First-principles data

1. ScInO$_2$ClBr in Pmm2, #25: SCAN+rVV10 (remark: doubtful: it includes the strain energy of another functional's geometry) mixing energy relative to Sc$_2$O$_2$ClBr and In$_2$O$_2$ClBr in the Pmm2 structure 35.46 meV/atom